Simulation summary

crystal & symmetry & theory & result & experiment \\
\hline
NdTaO$_{4}$ & P2$_{1}$/c & Boltzmann equation in r2SCAN & off-diagonal share of the lattice thermal conductivity at 300 K from r2SCAN Boltzmann transport 16.42 %; lattice thermal conductivity anisotropy ratio κ$_{max}$/κ$_{min}$ at 300 K (BTE, r2SCAN) 2.27; lowest directional κ$_{L}$ at 300 K (r2SCAN, phonon BTE) 1.94 W m-1 K-1; r2SCAN BTE mode-averaged phonon linewidth normalized by frequency at 300 K 2.72 %; orientationally averaged κ$_{lat}$ at 300 K from r2SCAN 3.19 W m-1 K-1 & - \\
beta-Ga2O3 & C2/m & Boltzmann equation in r2SCAN & off-diagonal share of the lattice thermal conductivity at 300 K from r2SCAN Boltzmann transport 1.76 %; lattice thermal conductivity anisotropy ratio κ$_{max}$/κ$_{min}$ at 300 K (BTE, r2SCAN) 1.65; lowest directional κ$_{L}$ at 300 K (r2SCAN, phonon BTE) 13.49 W m-1 K-1; r2SCAN BTE mode-averaged phonon linewidth normalized by frequency at 300 K 1.33 %; orientationally averaged κ$_{lat}$ at 300 K from r2SCAN 17.5 W m-1 K-1 & thermal conductivity 21 W/(m K) (β) \\
CsPrMnTe3 & Cmcm & Boltzmann equation in r2SCAN+rVV10 & off-diagonal share of the lattice thermal conductivity at 300 K from r2SCAN Boltzmann transport 7.41 %; r2SCAN BTE mode-averaged phonon linewidth normalized by frequency at 300 K 2.21 % & - \\
monoclinic BiScO$_{3}$ & - & Boltzmann equation in r2SCAN & off-diagonal share of the lattice thermal conductivity at 300 K from r2SCAN Boltzmann transport 19.18 %; lattice thermal conductivity anisotropy ratio κ$_{max}$/κ$_{min}$ at 300 K (BTE, r2SCAN) 1.29; lowest directional κ$_{L}$ at 300 K (r2SCAN, phonon BTE) 2.25 W m-1 K-1; r2SCAN BTE mode-averaged phonon linewidth normalized by frequency at 300 K 2.97 %; orientationally averaged κ$_{lat}$ at 300 K from r2SCAN 2.47 W m-1 K-1 & - \\